Calculated properties

Q: What does HSE06 (partly with r2SCAN force constants) + T-matrix and Boltzmann transport give for a Ta substitutional on Si (Ta_Si) in 3C-silicon carbide (charge +1, no free-carrier scattering, 1e20 defects/cm³) (remark: the same calculation in r2SCAN missed its lab check on dopants that give free carriers; the defect's scattering is probably a little low; from a small supercell, whose images affect the defect strongly)?
A: The phonon thermal conductivity at 300 K with defect-induced force-constant changes but no mass difference is 341 W/(m·K).